DFT results

Calculations on HfO₂:Mg,Nb (6.25 and 12.5 cat%, respectively) in the monoclinic P21/c phase (stress-free, one quasi-random Hf26Nb4Mg2O64 cell) with DFT (r2SCAN) (remark: not checked against measurements) yield a ΔE relative to the polar Pca2_1 phase of -73.2 meV per formula unit.